Simulation summary

We ran DFT (PBEsol) on tetragonal FeCo₂Mg₄ [I4/mmm] and found that its theoretical energy gap is 0.0 eV. We ran r2SCAN meta-GGA on cubic MgYPdRh [F4̄3m] (at the lattice parameters of MgYPdAu) and found that its theoretical energy gap is 0.0 eV. We ran HSE06 hybrid DFT on monoclinic CaSrF₂ [C2/m] and found that its theoretical energy gap is 0.0 eV. When LaInO3 [P63/mmc] (at 8 GPa) is calculated with EV93, the theoretical energy gap is 2.9 eV. When MoPd2 [I4/mmm] (on the lattice of TaPd2) is calculated with DFT-LDA, the theoretical energy gap is 0.0 eV. We ran HSE06 hybrid DFT on wurtzite AlSb [P63mc] (-0.75% biaxial strain in the (0001) plane) and found that its theoretical energy gap is 1.6 eV. As measured, unstrained AlSb (zincblende, F-43m) has a band gap of 1.6 eV (0 K). When tetragonal KMg₄As₃ [P4/mmm] is calculated with DFT-LDA, the theoretical energy gap is 0.8 eV. We ran HISS on rhombohedral MgZn₃S₂Se₂ [R3̄m] and found that its theoretical energy gap is 0.8 eV. When monoclinic CdH₄O₂BrCl [Cm] (at the lattice parameters of MgH₄O₂BrCl) is calculated with AM05, the theoretical energy gap is 3.5 eV. We ran optB86b-vdW on monoclinic Ti₂Ta₂C₃ [C2/m] and found that its theoretical energy gap is 0.0 eV. We ran DFT-LDA on Ge [P21/m] and found that its theoretical energy gap is 0.0 eV. When trigonal Al₂AsSb [P3m1] (under an applied pressure of 2 GPa) is calculated with DFT (PBEsol), the theoretical energy gap is 0.4 eV. When ZnTa2O6 [P42/mnm] (-3% uniaxial strain along [001]) is calculated with HSE06 hybrid DFT, the theoretical energy gap is 4.5 eV. Experimentally, unstrained ZnTa2O6 (Pbcn) has a band gap of 4.36 eV. When CsRbSn2O3 [R-3m] (-1.6% biaxial strain in the (10-10) plane) is calculated with r2SCAN meta-GGA, the theoretical energy gap is 1.3 eV. We ran SCAN on trigonal V₂Ru [P3̄m1] and found that its theoretical energy gap is 0.0 eV. When monoclinic PS [C2/c] is calculated with vdW-DF-C09, the theoretical energy gap is 1.4 eV. When MgCd4Se5 [I-4m2] is calculated with r²SCAN+D4, the theoretical energy gap is 1.4 eV. When rhombohedral Ba₃LaY₃O₉ [R3] is calculated with HSE06 hybrid DFT, the theoretical energy gap is 5.0 eV. When rhombohedral TeS₂ [R3̄m] (uniaxial strain ε = +3.6% along [112̄0]) is calculated with r²SCAN+D3(BJ) (remark: doubtful: the gap is so narrow that the bands may be crossed or inverted), the theoretical energy gap is 0.1 eV. We ran GW (G0W0 from HSE06) on trigonal ScAlN₂ [P3m1] (under an applied pressure of 5 GPa) and found that its theoretical energy gap is 4.9 eV. We ran r²SCAN+SOC on monoclinic Au₂Te₂S [C2/m] and found that its theoretical energy gap is 0.0 eV. When Ta2CSi [Pmn21] is calculated with HSEsol+SOC, the theoretical energy gap is 0.0 eV. When orthorhombic B₅N₃PAs [Imm2] ([001], [100] shear strain component = +0.75%) is calculated with GW (G0W0 from HSE06), the theoretical energy gap is 1.6 eV. When tetragonal Nb₅Mo₃ [P4/mmm] (-2% biaxial strain parallel to (100)) is calculated with HISS, the theoretical energy gap is 0.0 eV.